DFT results

[DFT-r2SCAN] orthorhombic TiTa2V2B6 [Cmmm]: elastic constant C44 = 236 GPa, elastic constant C55 = 277 GPa, elastic constant C66 = 231 GPa
[DFT-r2SCAN] orthorhombic CuS2 [Pnnm]: zz component of the Cu electric-field-gradient tensor in its principal axis system = -1.42 ×10²¹ V/m², ηQ(Cu) = 0.16, abs(CQ) for Cu = 7.57 MHz, highest pure quadrupole resonance frequency of copper = 3.80 MHz, zz component of the S electric-field-gradient tensor in its principal axis system = 18.1 ×10²¹ V/m², ηQ(S) = 0.16
[DFT-r2SCAN] cubic YMgIr4 [F-43m]: shortest Ir–Ir bond length = 2.62 Å, dNN(Mg–Ir) = 3.08 Å, dNN(Y–Ir) = 3.08 Å
[r²SCAN + spin-orbit coupling] monoclinic C12H16S2 [Pc]: spin splitting of the valence band = 0.00 meV, conduction-electron spin splitting = 1 meV
[r²SCAN+rVV10] rhombohedral Tl2HgThBr6 [R3]: density-of-states mass of conduction electrons = 11 m0, effective density of states for electrons at room temperature = 9.2e+20 cm⁻³, energy distance from the lowest conduction band to the next = 0.06 eV, effective hole mass = 2.9 m0, valence-band density-of-states effective mass = 3.8 m0, effective density of states at the valence band edge at room temperature = 1.8e+20 cm⁻³
[DFT-r2SCAN] triclinic Sr6Ta2O11 [P1]: linear pressure coefficient of Eg = 28.3 meV/GPa, computed band-gap deformation potential dE_g/d ln V = -2.81 eV, computed dE_g^dir/d ln V = -2.81 eV, K = 99.4 GPa
[r²SCAN shifted to the HSE06 gap] orthorhombic Pb2MgTeO8 [Cmmm]: refractive index along the a axis at 589 nm = 2.35, nb(589 nm) = 2.52, index of refraction along c at a wavelength of 589 nm = 2.32
[DFT-r2SCAN] tetragonal Rh2IrO6 [P42/mnm]: volume scaling exponent of the magnetic moment = 1.76, K = 270 GPa